4H-SiC in P63mc, Mg on Si's site next to Mg on Si's site, in its lowest form at each charge / DD-r²SCAN (remark: the spin is unsure; not checked against measurements) / minimum principal component of the elastic dipole tensor for q = 0 (positive = expansive): 17.5 eV / middle principal value of the elastic dipole tensor P_ij at q = 0 (positive = expands the crystal): 22.3 eV / elastic dipole tensor, max. principal value (q = 0, > 0 for expansion): 26.2 eV
monoclinic HfO2 in P21/c, La on Hf's site next to Nb on Hf's site, in its lowest form at each charge / DD-r²SCAN (remark: the supercell may bias an open shell's anisotropy; not checked against measurements) / lowest principal elastic dipole moment at charge +1 and E_F = E_v (positive sign: defect expands the lattice): 6.4 eV / intermediate principal value of the elastic dipole tensor (positive = expansive) for charge state +1, Fermi level at the VBM: 15.5 eV / P_max(q = +1, E_F = E_VBM), largest eigenvalue of the elastic dipole tensor (positive = expansion): 23.4 eV
beta-Ga2O3, Zr_Ga-Ca_Ga associate, in its lowest form at each charge / DFT (r2SCAN) (remark: not checked against measurements) / minimum principal component of the elastic dipole tensor for q = 0 (positive = expansive): 21.6 eV / middle principal value of the elastic dipole tensor P_ij at q = 0 (positive = expands the crystal): 23.7 eV / elastic dipole tensor, max. principal value (q = 0, > 0 for expansion): 26.5 eV
wurtzite AlN in P63mc, C on N's site next to Hf on Al's site, in its lowest form at each charge / hybrid DFT (HSE06) (remark: not checked against measurements) / lowest principal elastic dipole moment at charge +1 and E_F = E_v (positive sign: defect expands the lattice): 12.8 eV / intermediate principal value of the elastic dipole tensor (positive = expansive) for charge state +1, Fermi level at the VBM: 15.3 eV / P_max(q = +1, E_F = E_VBM), largest eigenvalue of the elastic dipole tensor (positive = expansion): 15.3 eV